First-principles data

Q: What does DFT (PBEsol) give for the (11-20) surface of Sn2Si7C in R3m (5.8 Å film)?
A: The density of states within about 0.2 eV of the Fermi level is 0.315 states/eV per atom.

Measurements on ZnSnAs2 (I-42d) find a formation enthalpy of -58.6 kJ/mol.
Q: What does SOGGA11 give for chalcopyrite zinc tin arsenide?
A: The energy of formation is -0.13 eV per atom.

Q: What does N12-SX give for Ga replacing Ge (Ga_Ge) in a sheet of Ge2PtSe2Te2 (on 1 of 10 sublattice sites) (remark: doubtful)?
A: The electron affinity is 5.47 eV.

Q: What does PET-MAD-S 1.6 (machine-learned potential) give for CdZnPb2As4 in I-4, No. 82?
A: The energy of formation is -0.09 eV per atom.

Q: What does HSE06 hybrid DFT give for the (110) surface of BaSrIn in F-43m (8.6 Å film)?
A: The work function is 2.63 eV.

Q: What does r2SCAN meta-GGA give for TiMnO4 in P2_1/c, No. 14?
A: The lattice constant a is 5.354 Å, the lattice constant b is 4.508 Å and the lattice constant c is 5.333 Å.

Task: estimate the DFT (PBEsol) result for TiIrP in P-62m, No. 189.
Answer: energy of formation -1.07 eV per atom

Q: What does PET-OMat-S (machine-learned potential) give for a neutral P vacancy in BaPdCu5P2 in P4/mmm (36-atom cell, from the pure elements)?
A: The defect formation energy is 1.85 eV.

Q: What does TM give for the (11-20) Ba4N2HBr surface in R-3m, No. 166 (6.0 Å thick film)?
A: The theoretical band gap is 0.72 eV.

Task: estimate the r2SCAN+rVV10 result for In2AlPSbAs in Pm, No. 6.
Answer: hole mass (harmonic mean over directions) 0.114 m_e and median energy of the optical transitions 3.947 eV

Task: estimate the WC result for Ge replacing Al (Ge_Al) (site 2 of 7) in Ni4Cu3Al7 in Amm2, No. 38 (doped with 14.3% germanium).
Answer: density of states within about 0.4 eV of the Fermi level 0.298 states/eV per atom

Task: estimate the DFT (PBEsol) result for Si replacing vanadium (Si_V) in CsCl-type VRu (on 1 of 16 sublattice sites).
Answer: density of states within about 0.4 eV of the Fermi level 1.383 states/eV per atom